At the rev-vdW-DF2//r²SCAN+rVV10 level, the reaction RuO4 → RuO3* + O* on Ru (10-10), bare (surface cell area 0.92 nm²) (remark: r2SCAN+rVV10 missed its lab check on barriers; a higher saddle may lie on the way; its electronic state is in doubt; other bonds change too; r2SCAN+rVV10's magnetism here may be an artefact) shows a transition-state energy (relative to the separated reactants) of -6.59 eV.
At the r²SCAN+rVV10 level, tetrakis(dimethylamido)hafnium adsorbed on a full inhibitor layer of butanethiol (bound by BuSH → C4H9S* + ½ H2; 5.3 per nm²) on W(110) + (2×1)-O(3-fold hollow) at θ = 1/2 (surface cell area 1.70 nm²) shows a shortest distance from the molecule's H to an inhibitor's H of 2.21 Å, a height of the precursor's Hf above the undisturbed layer's top heavy atom of 3.0 Å and a net Bader charge of the adsorbed molecule of 0.02 e.
At the transition-state theory on optB88-vdW//r²SCAN+rVV10 level, the reaction Ru(tmm)(CO)3 → Ru(tmm)(CO)2* + CO* (Ru(tmm)(CO)3 = tricarbonyl(trimethylenemethane)ruthenium) at a full inhibitor layer of butanoic acid (bound by nPrCOOH → C4H7O2* + ½ H2; 5.6 per nm²) on clean (100) surface of TiN (surface cell area 1.78 nm², p = 10 Pa) (remark: not checked against measurements; from a constrained structure, not a true saddle; its electronic state is in doubt; with estimated vibrations) shows a Arrhenius activation energy of the reaction from the adsorbed state (250 °C) of 4.78 eV and a log10 of the rate constant of the reaction from the adsorbed state in s⁻¹ (250 °C) of -34.8.
According to transition-state theory on ωB97M-V//r²SCAN+rVV10, the reaction OctPO3H2 → C8H18O3P* + H* (by O-H scission; OctPO3H2 = octylphosphonic acid) on amorphous HfO2 film surface with an areal OH density of 6.7/nm² (surface cell area 2.39 nm², p = 10 Pa) (remark: r2SCAN+rVV10 missed its lab check on sticking probabilities; a lower path may exist; one patch of a glass that a learned potential made; the product can fall back, so it assumes a further step that takes 1 s; with estimated vibrations) has a log10 of the net rate per site in s⁻¹, ignoring competing reactions (150 °C) of 4.2, a log10 of the net rate per site in s⁻¹, ignoring competing reactions (250 °C) of 3.9, a log10 of the net rate per site in s⁻¹, ignoring competing reactions (350 °C) of 3.3 and a log10 of the net rate per site in s⁻¹, ignoring competing reactions (450 °C) of 0.8.
According to transition-state theory on rev-vdW-DF2//r²SCAN+rVV10, the reaction HfCl4 → HfCl3* + Cl* at a full inhibitor layer of 1,3-diisopropylimidazol-2-ylidene (bound by IiPr → IiPr*; 1.3 per nm²), less one molecule per cell, on Cu (111), bare (surface cell area 1.48 nm², p = 10 Pa) (remark: not checked against measurements; the product can fall back, so it assumes a further step that takes 1 s; with estimated vibrations) has a log10 of the net rate per site in s⁻¹, ignoring competing reactions (150 °C) of -1.3, a log10 of the net rate per site in s⁻¹, ignoring competing reactions (250 °C) of -3.2 and a log10 of the net rate per site in s⁻¹, ignoring competing reactions (350 °C) of -4.6.
At the transition-state theory on rev-vdW-DF2//r²SCAN+rVV10 level, the reaction Ru(EtCp)2 → RuC14H17* + H* (Ru(EtCp)2 = bis(ethylcyclopentadienyl)ruthenium) at a full inhibitor layer of aniline (bound by aniline → C6H6N* + H*; 1.4 per nm²), less one molecule per cell, on dried a-SiO2 substrate with strained Si exposed at the surface and free OH at 1.4 groups/nm² (surface cell area 1.45 nm², p = 10 Pa) (remark: not checked against measurements; an unconfirmed saddle; crowded by its periodic images; one patch of a glass that a learned potential made; the slab has a lower form; with estimated vibrations) shows a log10 of the net rate per site in s⁻¹, ignoring competing reactions (150 °C) of -0.3, a log10 of the net rate per site in s⁻¹, ignoring competing reactions (250 °C) of -0.9 and a log10 of the net rate per site in s⁻¹, ignoring competing reactions (350 °C) of -1.6.
According to optB88-vdW//r²SCAN+rVV10, the reaction C8H20NSi* + H2 → SiMe2(nBu)(NMe2) + H* at a full inhibitor layer of butyl(dimethylamino)dimethylsilane (bound by SiMe2(nBu)(NMe2) → SiC8H20N* + ½ H2; 2.0 per nm²) on Mo (110), bare (surface cell area 1.54 nm²) (remark: r2SCAN+rVV10 missed its lab check on layers' densities and losses) has a reaction energy (from the separated reactants to the adsorbed products) of -0.51 eV, a reaction energy (from the separated reactants to the separated products) of 0.75 eV and a desorption energy of the gaseous product of 1.26 eV.